Simulation summary

* gas-phase abstraction Sc(Me-amd)3 + H → Sc(CH3NC(CH3)NCH2)(Me-amd)2 + H2, Me-amd: N,N'-dimethylacetamidinate: ωB97X-D3(BJ) ΔS_rxn at 298 K and 1 bar 20.9 J/(mol K), ΔZPE_rxn -9.0 kJ mol⁻¹
* 4H-silicon carbide, defect pair of a Mg atom occupying a Si lattice site and antisite C on the Si sublattice, one Si(h) and one Si(k) site, total magnetic moment 2 μB in charge state 0 and 1 μB in charge state -1, metastable configuration for charge -1: HISS (remark: the spin is unsure; such values missed their lab check) ΔE_rel at q = 0, initial geometry q = -1 0.44 eV, mean number of phonons emitted (Huang–Rhys factor) on relaxing in charge state 0 from the charge -1 geometry 6.4, ħω_eff, charge state q = 0, along the 0/-1 configuration coordinate 63 meV, ΔE_rel at q = -1, initial geometry q = 0 0.51 eV, mean number of phonons emitted (Huang–Rhys factor) on relaxing in charge state -1 from the charge 0 geometry 6.8, ħω_eff, charge state q = -1, along the 0/-1 configuration coordinate 69 meV
* alpha-alumina, defect pair of an Y atom occupying an Al lattice site and a C atom occupying an O lattice site, charge +3, spin 1/2, about C1 symmetry, nucleus: C with 2 O at 1.40 to 1.41 Å, 2 Al at 2.19 to 2.27 Å and 1 Y at 2.31 Å, part of the defect and with the most spin: r²SCAN on HSE06 geometries spin density integrated over the atom's Voronoi cell 0.617 electrons
* a-Ga2O3, Ga atom (bonded to 5 O; 1.62 Å from the defect) at an O vacancy (charge +2; the missing O was bonded to 3 Ga; nearest metals Ga at 1.6 Å, Ga at 2.1 Å, Ga at 2.2 Å, Ga at 3.1 Å and Ga at 3.3 Å): LAK on r²SCAN geometries (remark: such values missed their lab check; a learned potential made the glass; includes a lasting rearrangement of the glass) ⁷¹Ga quadrupole coupling constant (C_Q) 19.9 MHz
* reaction Rh(acac)(cod)* → Rh(cod)* + acac* on Rh(111) precovered with 15.9 Zn per nm², 1.57 nm² cell, acac: acetylacetonate, cod: 1,5-cyclooctadiene: rev-vdW-DF2 Rh-O separation at the saddle point for the dissociating bond 2.51 Å, imaginary frequency of the transition state (magnitude, rigid slab) 47 1/cm, net QTAIM charge on the adsorbate in the transition state -0.69 e, ΔZPE‡ (forward) -0.08 eV
* amorphous In-Ga-Zn-O (In:Ga:Zn = 1:3:2), Ga atom (bonded to 4 O; 3.28 Å from the defect) at an O vacancy (charge +2; the missing O was bonded to 2 Ga and 1 Zn; nearest metals Ga at 1.9 Å, Zn at 2.6 Å, Ga at 2.6 Å, Ga at 3.3 Å and Zn at 3.4 Å): DFT (r2SCAN) (remark: such values missed their lab check; a learned potential made the glass) ⁷¹Ga quadrupole coupling constant (C_Q) -18.1 MHz, asymmetry parameter η of the electric field gradient tensor 0.24
* SnSSe (S-Sn-Se from the bottom) on ZrS2 bilayer with both layers on AbC sites, stacking listed bottom to top, anions in uppercase, layers strained to a common in-plane lattice constant: optB86b-vdW (remark: not checked against measurements) electrostatic potential jump from the vacuum below to the vacuum above 270.7 mV, ω_shear (rigid layers) 19.5 1/cm, LB mode frequency (rigid-layer approximation) 35.3 1/cm
* antipolar orthorhombic (Pbca) Hf0.5Zr0.5O2 with Se on 3.12% of the anion sites, stress-free, one quasi-random Hf16Zr16O62Se2 cell: r²SCAN+rVV10 average effective coordination number of Hf 6.6, average bond length of Hf 2.141 Å, average effective coordination number of Zr 6.6, average bond length of Zr 2.156 Å, average effective coordination number of O 3.4, average bond length of O 2.145 Å
* Si-N bond breaking by H2O in the water-solvated Si(NH2)3-N(CH3)SiH3 cluster model of SiCN, associative pathway in pure water, 3 extra explicit H2O: ωB97M-V/SMD//B3LYP-D4 (remark: this method missed its lab check) ΔE(IM3, adduct) relative to separated reactants -73.9 kJ mol⁻¹, electronic energy of TS4 (H transfer) relative to the separated reactants -41.0 kJ mol⁻¹, electronic energy of INT4 (adduct) relative to the separated reactants -52.4 kJ mol⁻¹, electronic energy of TS5 (Si–N bond cleavage) relative to the separated reactants -34.9 kJ mol⁻¹
* H-terminated Ge(100)-(2×1) (one H per dimer atom), etch step (*Ge)Ge(OH)3 + H2O(g) + NH3(g) → *GeH + Ge(OH)4(g) + NH3(g) (H2O breaking the last Ge-Ge back bond, with NH3 as the proton's relay; once the site has reacted with 2 H2O), simulation cell of 1.28 nm²: r²SCAN+rVV10 (remark: this method missed its lab check on barriers) activation energy Ea with respect to the adsorbed reactant state 0.99 eV, TS energy relative to isolated reactants -0.09 eV, ΔE_overall (maximum of later-state minus earlier-state energy, incl. desorption) 1.36 eV
* wurtzite AlN with Mg and Hf substituting for 25% and 25% of all cations, respectively, and successively filling neighboring (0001) planes, Al24Mg12Hf12N48 supercell, cell relaxed to zero stress, no domain walls: r²SCAN+rVV10 clamped-ion piezoelectric stress constant e33 -0.58 C/m2, ionic contribution to the piezoelectric coefficient e33 2.08 C/m2, elastic stiffness coefficient C33, clamped-ion contribution 371 GPa
* GaAlAs2 (P-4m2) with a substitutional Si concentration of 6.8×10²⁰/cm³ (6.25% of Ga lattice sites), chemically ordered alloy, periodic neutral impurities, r2SCAN lattice of the undoped host, spin-orbit coupling neglected: DFT (r2SCAN) (remark: not checked against measurements) penetration of the Fermi level into the rigid conduction band of the undoped host filled with as many electrons 0.440 eV, rigid-band density of states at the Fermi level of the undoped host at the same electron concentration 5e+21 per eV per cm³
* rutile TiO2, clean (110) surface, ordered monolayer of the thiol C12H23F3S (R-SH → RS* + H*, R = 12,12,12-trifluorododecyl, H* on a surface anion): rev-vdW-DF2 (remark: not checked against measurements; sensitive to the slab's thickness; a small difference, which magnifies errors; at one density or more, not every molecule is bonded to the surface; at one density or more, protons moved, so the layer isn't quite the equation's product) differential reaction energy per molecule from 3.49 to 3.92 molecules/nm² (negative = favorable) -1.2 eV
* interstitial O near the interface of Al2O3 on GaN(0001), 5.1 Å into the amorphous Al2O3 from interface 2, the N face, (000-1), of GaN against Al2O3, bonded to 2 Al + 1 O at charge 0, bonded to 3 Al at charge -2: DFT (r2SCAN) (remark: one site in one model; the same calculation in HSE06 missed its lab check) trap energy ET − EV for the 0/-2 transition, with respect to the GaN valence band 0.55 eV
* amorphous gallium-zinc oxide (1:1 Ga:Zn), O atom (neighbours Ga at 1.79 Å (which has 4 O), Zn at 1.96 Å (4 O), Zn at 1.99 Å (4 O)), defect-free, melt-quenched sample 4, broadened by 1 eV, energy scale aligned to the experimental peak of ZnO: r²SCAN with a full core hole (remark: not checked against measurements; a learned potential made the glass) O K-edge XAS peak cross-section (1st of 4 peaks) 1.02 Mb, O K-edge absorption cross section at the 2nd of 4 peaks 0.91 Mb, σ_peak (O K-edge XAS, peak 3 of 4) 0.41 Mb, O K-edge XAS peak cross-section (peak 4 of 4) 0.40 Mb
* ordered AlSb0.5As0.5 (P-4m2, #115), Mo atom occupying an Al lattice site, chemically ordered alloy: hybrid DFT (HSE06) no-phonon line energy for electron trapping by the defect in charge state +1 0.83 eV, E_rel (e⁻ capture at q = +1) 0.23 eV, average vibrational quantum for electron capture by a centre of charge +1 24 meV, lower bound on the Huang–Rhys factor S for electron capture in charge state +1 9.5, classical energy barrier to non-radiative electron capture by the defect in charge state +1 0.38 eV, emission peak energy for radiative electron capture in charge state +1 0.60 eV
* Al/Nb co-doped orthorhombic Pbcn HfO2 with 6.25% Al and 6.25% Nb on the cation sites, 0% biaxial strain relative to the polar phase's (001) plane, lowest-energy orientation for this phase, one Hf28Al2Nb2O64 SQS cell: r²SCAN+rVV10 V per cation 36.29 Å^3, average in-plane normal stress, (σ1 + σ2)/2, tension positive 6.6 GPa
* wurtzite Al0.67Sc0.33N(0001) film sandwiched between Ti-terminated TiN(111) electrodes under short-circuit conditions, 8 cation planes thick, ordered alloy with zigzag chains of the rarer cation, rock-salt TiN strained to fit the film, abrupt single-domain model, with 1/3 H added for each outermost cation at its top interface, polarized toward the top interface, planes counted from the interface that the polarization points away from: r²SCAN+rVV10 (remark: not checked against measurements; the electrode is strained by up to 5.6%) LDOS at EF (cation plane 1) 0.057 per eV per cation, LDOS at EF (cation plane 2) 0.0069 per eV per cation, LDOS at EF (cation plane 3) 0.00074 per eV per cation, LDOS at EF (cation plane 4) 0.00010 per eV per cation, LDOS at EF (cation plane 5) 9.8e-05 per eV per cation, LDOS at EF (cation plane 6) 0.00071 per eV per cation
* InAlP2 (P-4m2), O on P's site: DD-RSH-CAM shortest O–Al bond length, q = +1 1.76 Å, O off-site displacement, q = +1 0.54 Å, shortest O–Al bond length, q = -1 1.72 Å, O off-site displacement, q = -1 0.98 Å
* gallium phosphide, defect pair of a P vacancy defect and a N atom occupying a P lattice site, charge +3, Cs symmetry, local vibrational mode: the highest of 3, mainly a stretch of Ga-N: RPBE at r²SCAN's lattice harmonic vibrational frequency (64-site supercell, single k-point) 556 1/cm
* CoSi2(001)/Pca2_1-Hf0.5Zr0.5O2(001)/CoSi2(001) junction in short circuit with Si termination of both electrodes, 8 cation planes thick, ordered alloy, fluorite-type CoSi2 strained to fit the film, abrupt single-domain model, polarization counted from cubic fluorite, with 1/2 O removed and 1/2 F added for each outermost cation at its top interface, polarized away from the top interface: TASK on r²SCAN+rVV10 geometries (remark: not checked against measurements; the electrode is strained by up to 5.1%) change in electron barrier height at the top interface relative to the stoichiometric interface -0.37 eV
* AlCl3* → AlCl2* + Cl* on Al/Ni-terminated NiAl(110) with 3.2 preadsorbed CH2CHCH2 per nm², in-plane cell area 0.94 nm²: optB88-vdW//rev-vdW-DF2 (remark: the same calculation in rev-vdW-DF2 missed its lab check on clean surfaces' barriers; the surface itself rearranges; any barrier to entering the layer is left out) energy of the activated complex relative to the reactant in the gas phase -1.36 eV
* hydroxylated monoclinic ZrO2(-111), with 2.3 terminal OH, 2.3 bridging OH and 2.3 H2O per nm², In atom (in C2H6In; bonded to 2 C, and to 2 O of the surface) of the adsorbed product of the step O-H* + InMe3 → O-InMe2* + CH4, coverage 0.75 per nm²: PBEsol ΔSCF on r²SCAN+rVV10 geometries (remark: not checked against measurements; the product may have lower forms) indium 3d5/2 core-electron binding energy relative to that of In bonded to 3 C in an isolated In(CH₃)₃ molecule -1.14 eV
* indium phosphide, defect pair of an In vacancy defect and antisite P on the In sublattice, charge 0, spin 1/2, about Cs symmetry, nucleus: P with 3 In at 2.55 to 2.56 Å, with the most spin: DD-PBE0 on HSE06 geometries (remark: a lower, rearranged state exists) spin density integrated over the atom's Voronoi cell 0.692 electrons
* gaseous Cu(acac)(C2Me2), name: (acetylacetonato)(2-butyne)copper: binary-encounter-Bethe (BEB) theory on G0W0 levels//ωB97X-D3(BJ) (remark: not checked against measurements) electron-impact total ionization cross section (TICS) at 10 eV 0.607 Å², electron-impact total ionization cross section (TICS) at 12 eV 1.65 Å², electron-impact total ionization cross section (TICS) at 15 eV 3.89 Å², electron-impact total ionization cross section (TICS) at 20 eV 9.84 Å², electron-impact total ionization cross section (TICS) at 30 eV 18.8 Å², electron-impact total ionization cross section (TICS) at 50 eV 27.0 Å²
* gaseous W(C2H5)Br4: ωB97X-D3(BJ) dipole moment μ 2.97 D
* 2H-MoTe2 (P63/mmc) substitutionally doped with germanium to 5.4×10²⁰ cm⁻³ (2.08% of the tellurium sites), non-SOC calculation, bulk layered phase, ordered array of charge-neutral dopants, undoped lattice constants from r2SCAN+rVV10: TASK on r²SCAN+rVV10 geometries (remark: not checked against measurements) doping-induced energy shift of the bottom level of the split CB edge manifold -0.031 eV, spectral weight of the lowest CBM-derived level 69 %, change in energy on doping of the second-lowest level arising from the conduction band edge splitting 0.033 eV, spectral weight of the second-lowest sublevel of the split CBM 17 %
* quartz (silica) (P3221, #154), defect pair of a Na interstitial defect and a C atom occupying a Si lattice site, lowest-energy configuration for each charge state: hybrid DFT (HSE06) (remark: the pair may not be bound; the supercell may bias an open shell's anisotropy; not checked against measurements) (+2/+1) charge transition level above the VBM at -1.5% hydrostatic volume change 0.225 eV, (+2/+1) charge transition level above the VBM at +1.5% hydrostatic volume change 0.373 eV, Fermi level above EV at which the stable charge state changes between +2 and +1, with +2% biaxial strain in the (001) plane 0.456 eV, Fermi level above EV at which the stable charge state changes between +2 and +1, for the lowest-energy defect orientation at -1% strain under uniaxial stress along [100] 0.295 eV, Fermi level above EV at which the stable charge state changes between +2 and +1, for the lowest-energy defect orientation at +1% strain under uniaxial stress along [100] 0.351 eV
* Mo(110) (clean), band of the Mo-C stretch of C bonded to three Mo, O and W (mixed with the skeletal bend at C bonded to O and W; skeletal bend at W bonded to five C and four Mo; the higher in wavenumber of 2 such; one mode per cell) at the reacting site after the step W(CO)6 → W(CO)5* + CO*, in-plane cell area of 1.1 nm²: DFT (PBEsol) (remark: not checked against measurements; the product may have lower forms) integrated IR absorption intensity per cell, polarised along the surface normal 0.3 km/mol
* Ge on Ga's site with added H near the interface of Si3N4 on the polar faces of GaN, interface 1 (Si3N4 on Ga-polar GaN(0001)), 3.2 Å into the GaN: DFT (r2SCAN) (remark: one site in one model; not checked against measurements) binding energy (bound if positive) versus interstitial H at a depth of 4.9 Å in GaN, Fermi energy at the CBM of GaN 0.38 eV
* the gas-phase protolysis CrO2Cl2 + CH3OH → CrO2(CH3O)Cl + HCl: ωB97X-D3(BJ) ΔS_rxn at 298 K and 1 bar -9.0 J/(mol K), ΔZPE_rxn -9.9 kJ mol⁻¹
* AlN(0001) with 75% F coverage relative to the top-layer Al sites, surface Al atom (bonded to 3 N; 1.9 Å below the adsorbate-free surface's top heavy atom) beside intact adsorbed InMe3, 1.00 nm⁻² coverage: PBEsol ΔSCF on r²SCAN+rVV10 geometries (remark: its lab check passed, but had no case like this; the slab has an unscreened polarization field; partly dissociated, with a bond stretched by over 18%; the slab's own field lowers the top's lines by roughly 0.55 eV against the substrate's; its calibration, in a metal, may not carry over; at best metastable, as a reacted form is lower; a bond of the surface opens) BE(Al 2p3/2) relative to E_vac of the surface prior to adsorption (single-line experimental calibration) 80.43 eV